Calculated properties

Within LDA, TiNi2Zn [No. 123] (remark: without LO-TO splitting) is found to have a highest phonon wavenumber at q = 0 (without LO–TO splitting) of 309 cm⁻¹.

Fe3Co4Ni5 [No. 25] was studied in EAM (force field) (remark: without LO-TO splitting), where its highest phonon wavenumber at q = 0 (without LO–TO splitting) equals 310 cm⁻¹.